First-principles data

With mTASK, we obtain for the (010) surface of Y2BiSbO8 [Cmmm] (10.8 Å film) a computed direct gap Eg,dir of 1.498 eV.

With HISS, we obtain for a (010)-oriented YHOS surface [No. 11] (7.7 Å slab) a computed direct gap Eg,dir of 4.616 eV.

Calculations on YHBrI [P-3m1] with MS0 yield a computed direct gap Eg,dir of 3.866 eV.

Calculations on a (11-20)-oriented Rb₄CsI₅ surface [No. 166] (5.2 Å slab) with HSE06 yield a computed direct gap Eg,dir of 4.614 eV.

With r²SCAN+D3(BJ), we obtain for a (11-20)-oriented PtSrPoO₆ surface [No. 149] (10.8 Å slab) a computed direct gap Eg,dir of 0.353 eV.

Calculations on a (11-20)-oriented BiMgO₃ surface [No. 148] (8.4 Å slab) with HSE06 yield a computed direct gap Eg,dir of 2.316 eV.

With HSE06, we obtain for a (010)-oriented Sc₂Se₃ surface [No. 70] (10.7 Å slab) a computed direct gap Eg,dir of 1.761 eV. As measured, bulk Sc2Se3 (Fddd) has a band gap of 2.13 eV.

With HSE06, we obtain for the (100) surface of InGa2Al2P5 [I-4m2] (3.9 Å film) a computed direct gap Eg,dir of 2.579 eV.